Within OFR2, TiZrHfSe$_5$S (Cm) (remark: doubtful: it includes the strain energy of another functional's geometry) is found to have a ΔH$_{mix}$ relative to HfZrTiS$_6$ (Cm) and HfZrTiSe$_6$ (Cm) of 4.019 meV atom⁻¹. Within HISS, HgW$_8$ (I4/mmm) (+3.6% [001] uniaxial strain, lateral dimensions fixed) is found to have a density of states N(E) averaged over approximately E$_F$ ± 0.2 eV of 0.541 states/eV per atom, a strain energy E$_s$ of 31.77 meV atom⁻¹ and an axial stress under uniaxial loading (tensile positive) of 16.89 GPa. cubic AlLiK$_2$H$_6$ ((001) biaxial strain, ε = +1.6%) was studied in DFT-PBEsol, where its strain energy E$_s$ equals 1.075 meV atom⁻¹ and its direction-averaged in-plane stress σ$_{ip}$ (positive for tension) equals 0.911 GPa. SnBa$_2$ (I4/mmm) was studied in DFT-PBEsol (remark: doubtful), where its mean nearest-neighbour distance equals 3.493 Å and its cell length c equals 13.55 Å. Within r2SCAN+D3(BJ)-ATM+SOC, Ti$_6$Zr$_3$CN$_2$ (C2/m) is found to have a calculated energy band gap of 0.0 eV. AlIn$_3$As$_2$Sb$_2$ (Pmm2) (+1% [010] uniaxial strain) was studied in DFT-r2SCAN (remark: without LO-TO splitting), where its top zone-centre optical mode equals 321 cm⁻¹. TaTiGe$_2$ (Pmmm) was studied in DFT-PBEsol (remark: without LO-TO splitting), where its top zone-centre optical mode equals 226 cm⁻¹. Within HSEsol, InNaRb$_2$I$_4$ (P2/m) is found to have a V/N of 43 Å3/atom. Within DFT-PBEsol, SnZn$_2$Cs$_2$Te$_4$ (C2/m) (keeping the Cs$_2$Cd$_2$SnTe$_4$ lattice) (remark: doubtful) is found to have an average electronic part of the relative permittivity of 8.452 and an orientationally averaged refractive index in the long-wavelength limit of 2.907. Within M06, LaInO3 (P63/mmc) (+1.2% biaxial strain in the (0001) plane) is found to have a calculated energy band gap of 4.0 eV. Mg$_4$KSb$_3$ (R$\bar{3}$m) was studied in optB88-vdW, where its Θ$_D$ (elastic) equals 252.2 K. L12 titanium trialuminide (Pm$\bar{3}$m) was studied in WC, where its lowest zone-centre optic mode frequency (negative when imaginary) equals 259.7 cm⁻¹. Within DFT-PBEsol, AuCs$_3$Br$_2$ (I4/mmm) is found to have a lowest zone-centre optic mode frequency (negative when imaginary) of 16.48 cm⁻¹. SrCrF6 (P312) was studied in DFT-PBEsol, where its compression modulus equals 35 GPa. SrCo2Sn2 (I4/mmm) was studied in SevenNet-0 (machine-learned potential) (remark: doubtful: it relaxed to a cell whose proportions differ from the given one's by over 8%), where its lowest zone-centre optic mode frequency (negative when imaginary) equals -35.11 cm⁻¹. Ni$_6$Ru$_3$WMo$_2$ (C2/m) was studied in DFT-HSE06, where its calculated energy band gap equals 0.0 eV. ZnAgLaSb$_2$ (P3m1) was studied in DFT (LDA), where its heat of formation equals -0.5 eV/atom. FrRbK2OBr2 (I4mm) was studied in DFT-PBEsol (remark: doubtful), where its harmonic mean of the directional hole effective masses equals 1.626 m0. Within DFT-PBEsol, wurtzite gallium nitride (P6$_3$mc) ((10$\bar{1}$0) biaxial strain, ε = -1%) is found to have a strain energy E$_s$ of 3.178 meV atom⁻¹ and a direction-averaged in-plane stress σ$_{ip}$ (positive for tension) of -3.935 GPa. Mg$_5$SSe$_4$ (Immm) (+1.2% [010] uniaxial strain) was studied in DFT-PBEsol, where its strain energy E$_s$ equals 0.950 meV atom⁻¹ and its axial stress under uniaxial loading (tensile positive) equals 1.305 GPa. Within revPBE0, Al$_4$BAs$_5$ (R3m) is found to have a calculated energy band gap of 1.8 eV. Within DFT (LDA), CuAu I is found to have a lowest zone-centre optic mode frequency (negative when imaginary) of 150.6 cm⁻¹. PtCoMn$_2$ (P4/mmm) was studied in MGGAC, where its calculated energy band gap equals 0.0 eV. Within DFT-PBEsol, Zn$_2$Y$_3$ (Cmmm) is found to have a calculated energy band gap of 0.0 eV.